Task: estimate the LAK result for Mn₂CoZn (P4mm) (P = 10 GPa).
Answer: magnetization M 1.9 Bohr magnetons per atom

Task: estimate the DFT-HSE06 result for ZrNbN₂ (Pmma) (remark: without LO-TO splitting).
Answer: highest phonon wavenumber at q = 0 (without LO–TO splitting) 677 cm^-1

Q: What does DFT-HSE06 give for In₅GaP₄Sb₂ (C222) (uniaxial strain ∥ [010]: +1%, transverse dimensions constant)?
A: The wavenumber of the lowest-lying optical phonon at the Brillouin zone centre (negative if imaginary) is 49.78 cm^-1.

Task: estimate the vdW-DF3-opt1 result for Ti₂TaRh₃ (P4/mmm).
Answer: cell volume per atom 15 Å^3/atom

Q: What does DFT-r2SCAN give for Mg2Te3O (P21)?
A: The theoretical density is 4.396 g/cm3, the mean nearest-neighbour distance is 2.344 Å, the a-axis length is 6.847 Å, the lattice constant b is 5.475 Å, the length of lattice vector c is 9.016 Å and the cell angle beta (conventional cell) is 90.41 °.

Q: What does DFT-HSE06 give for Cu2SnS3 (Cmc21)?
A: The E_f is -0.4 eV atom⁻¹.
Experiment gives Cu2SnS3 (phase not stated) a formation enthalpy of -242.6 kJ/mol (298 K, EMF).

Q: What does DFT (LDA) give for MgZnSSe (Cc)?
A: The cell volume per atom is 22 Å^3/atom.

Q: What does PET-MAD-S 1.6 (machine-learned potential) give for Cd₃ZnSe₄ (P4̄m2) (remark: without LO-TO splitting)?
A: The highest phonon wavenumber at q = 0 (without LO–TO splitting) is 210 cm^-1.

Task: estimate the SevenNet-l3i5 (machine-learned potential) result for anti-CdI2-type Ti2O (P-3m1) (+2% uniaxial strain along [1-100]) (remark: without LO-TO splitting).
Answer: highest phonon wavenumber at q = 0 (without LO–TO splitting) 378 cm^-1

Q: What does DFT-HSE06 give for K2SnCd2Te4 (C2/m)?
A: The computed minimum direct band gap is 1.716 eV, the shear modulus (VRH average) is 10.10 GPa, the Hill Young's modulus EH is 25.88 GPa, the νH is 0.281, the polycrystalline longitudinal elastic wave velocity vl is 2.619 km s⁻¹ and the transverse acoustic velocity vT in polycrystalline form is 1.445 km s⁻¹.

Q: What does PET-MAD-S 1.6+D3(BJ) (machine-learned potential) give for Ba₃Al₂MoO₉ (P3̄m1)?
A: The shear modulus (VRH average) is 73.37 GPa, the Hill Young's modulus EH is 189.5 GPa, the C11 is 310.9 GPa, the C12 is 95.22 GPa, the C13 is 52.14 GPa and the C33 is 340.9 GPa.

Task: estimate the GFN1-xTB (tight binding) result for Cu₂ZnI₄ (I4̄2m) (+2% [100] uniaxial strain).
Answer: energy relative to the unstrained structure 0.777 meV atom⁻¹ and σ (uniaxial, tension positive) 0.383 GPa